| compound | case | theory | remark | quadrupole coupling C_Q of ¹⁷O [MHz] |
|---|---|---|---|---|
| amorphous In-Ga-Zn oxide (In:Ga:Zn = 1:4:1) | O atom (bonded to 2 Ga and 1 Zn at 1.85 to 1.94 Å), defect-free, quenched sample 2 | HSE06 on r2SCAN geometries | such values missed their lab check; a learned potential made the glass | 4.40 |